Calculated properties

DFT-r2SCAN predicts that a Ga atom (bonded to 5 O; 3.76 Å from the defect) at an O vacancy (charge +2; the missing O was bonded to 1 In and 2 Ga; nearest metals Ga at 1.9 Å, Ga at 2.3 Å, In at 2.5 Å, In at 3.0 Å and Ga at 3.2 Å) in In-Ga-Zn oxide (amorphous, 2:3:1 metal atomic ratio) (remark: such values missed their lab check; a learned potential made the glass) has a ⁷¹Ga NMR quadrupolar coupling parameter C_Q of 9.3 MHz and an EFG asymmetry parameter η of 0.72.
DFT-r2SCAN predicts that a Ga atom (bonded to 4 O; 3.00 Å from the defect) at interstitial H (charge +1; as a hydroxyl; nearest metals Zn at 2.2 Å, Ga at 2.5 Å, Zn at 2.5 Å, Zn at 2.9 Å and Ga at 3.0 Å) in amorphous Ga-Zn mixed oxide with a molar Ga-to-Zn ratio of 1:2 (remark: such values missed their lab check; a learned potential made the glass) has a ⁷¹Ga NMR quadrupolar coupling parameter C_Q of -12.1 MHz and an EFG asymmetry parameter η of 0.62.
HSE06 on r2SCAN geometries predicts that a Ga atom (bonded to 4 O; 3.77 Å from the defect) at an O vacancy (charge +2; the missing O was bonded to 2 Ga and 1 Zn; nearest metals Ga at 2.0 Å, Ga at 2.3 Å, Zn at 2.5 Å, Ga at 3.1 Å and Ga at 3.4 Å) in amorphous Ga-Zn oxide (Ga:Zn = 2:1) (remark: such values missed their lab check; a learned potential made the glass; includes a lasting rearrangement of the glass; the sign means little, as η is near 1) has a ⁷¹Ga NMR quadrupolar coupling parameter C_Q of 21.3 MHz.
LAK on r2SCAN geometries gives a Ga atom (bonded to 5 O; to 4 O without the defect; 2.59 Å from the defect) at interstitial H (charge -1; as a hydroxyl; nearest metals Zn at 2.4 Å, Zn at 2.4 Å, Zn at 2.4 Å, Ga at 2.6 Å and In at 2.7 Å) in In-Ga-Zn oxide (amorphous, 5:1:6 metal atomic ratio) (remark: such values missed their lab check; a learned potential made the glass; it may ionize in a larger cell; metals trap two of the electrons, and in HSE06 such forms are almost never as stable as charge +1; includes a lasting rearrangement of the glass) a ⁷¹Ga NMR quadrupolar coupling parameter C_Q of -18.9 MHz.
DFT-r2SCAN gives a Ga atom (with a share of the trapped electrons; neighbours O at 1.85, 1.93 and 2.03 Å; nearest metal Ga at 2.54 Å; 1.59 Å from the defect) at an O vacancy with one H 2.2 Å away (charge -1; as H on metal; the missing O was bonded to 2 Ga and 1 Zn; the metals nearest to the vacant site are Ga at 1.6 Å, Ga at 1.6 Å, Zn at 2.1 Å, Ga at 3.2 Å and Zn at 3.4 Å) in amorphous InGaZnO4 (cooled at 3 K/ps) (remark: such values missed their lab check; a learned potential made the glass; metals trap two of the electrons, and in HSE06 such forms are almost never as stable as charge +1) a ⁷¹Ga NMR quadrupolar coupling parameter C_Q of -28.0 MHz and an EFG asymmetry parameter η of 0.55.
LAK on r2SCAN geometries gives a Ga atom (bonded to 4 O; 2.46 Å from the defect) at an O vacancy holding two H (charge +2; as one H on metal and a hydroxyl; the missing O was bonded to 3 Ga; nearest metals Ga at 1.9 Å, Ga at 2.3 Å, Ga at 2.5 Å, Ga at 2.7 Å and Ga at 2.9 Å) in Ga2O3 in the amorphous phase (remark: such values missed their lab check; a learned potential made the glass) a ⁷¹Ga NMR quadrupolar coupling parameter C_Q of 25.6 MHz.
DFT-r2SCAN gives a Ga atom (neighbours O at 1.84, 1.88 and 1.95 Å; H at 1.54 Å; nearest metal Zn at 2.86 Å; 1.54 Å from the defect) at an O vacancy holding one H (charge -1; as H on metal; the missing O was bonded to 2 Ga and 1 Zn; nearest metals Ga at 1.7 Å, Zn at 1.9 Å, Ga at 2.5 Å, Zn at 3.2 Å and Ga at 3.3 Å) in In-Ga-Zn oxide (amorphous, 1:3:6 metal atomic ratio) (remark: such values missed their lab check; a learned potential made the glass; it may ionize in a larger cell; metals trap two of the electrons, and in HSE06 such forms are almost never as stable as charge +1) a ⁷¹Ga NMR quadrupolar coupling parameter C_Q of -29.1 MHz and an EFG asymmetry parameter η of 0.48.
LAK on r2SCAN geometries predicts that a Ga atom (with a share of the trapped electrons; neighbours O at 1.94, 1.94, 1.95 and 2.22 Å; nearest metal Ga at 2.42 Å; 1.72 Å from the defect) at an O vacancy (charge 0; the missing O was bonded to 3 Ga; nearest metals Ga at 1.2 Å, Ga at 1.7 Å, Ga at 3.0 Å, Zn at 3.1 Å and Ga at 3.5 Å) in In-Ga-Zn oxide (amorphous, 1:4:1 metal atomic ratio) (remark: such values missed their lab check; a learned potential made the glass) has a ⁷¹Ga NMR quadrupolar coupling parameter C_Q of -19.9 MHz and an EFG asymmetry parameter η of 0.28.
DFT-r2SCAN predicts that a Ga atom (bonded to 4 O; 2.37 Å from the defect) at interstitial H (charge +1; as a hydroxyl; nearest metals Ga at 2.4 Å, Zn at 2.6 Å, Ga at 3.2 Å, Zn at 3.4 Å and Zn at 3.6 Å) in amorphous Ga-Zn mixed oxide with a molar Ga-to-Zn ratio of 1:1 (remark: such values missed their lab check; a learned potential made the glass; includes a lasting rearrangement of the glass) has a ⁷¹Ga NMR quadrupolar coupling parameter C_Q of 16.5 MHz and an EFG asymmetry parameter η of 0.39.
LAK on r2SCAN geometries predicts that a Ga atom (bonded to 4 O; 2.47 Å from the defect) at an O vacancy holding one H (charge +1; as H on metal; the missing O was bonded to 2 In and 2 Ga; nearest metals Ga at 1.8 Å, Ga at 2.6 Å, In at 2.7 Å, Ga at 3.5 Å and Ga at 3.5 Å) in amorphous In-Ga oxide (In:Ga = 2:1) (remark: such values missed their lab check; a learned potential made the glass; includes a lasting rearrangement of the glass) has a ⁷¹Ga NMR quadrupolar coupling parameter C_Q of 25.2 MHz.
DFT-r2SCAN gives a Ga atom (bonded to 5 O at 1.89 to 2.07 Å) in In-Ga-Zn oxide (amorphous, 3:2:1 metal atomic ratio) (quenched sample no. 3, free of defects) (remark: such values missed their lab check; a learned potential made the glass) a ⁷¹Ga NMR quadrupolar coupling parameter C_Q of 9.1 MHz and an EFG asymmetry parameter η of 0.69.
HSE06 on r2SCAN geometries gives a Ga atom (bonded to 5 O at 1.87 to 2.04 Å) (the lower in coupling of 2 such) in amorphous Ga-Zn mixed oxide with a molar Ga-to-Zn ratio of 5:1 (quenched sample no. 7, free of defects) (remark: such values missed their lab check; a learned potential made the glass) a ⁷¹Ga NMR quadrupolar coupling parameter C_Q of -18.5 MHz.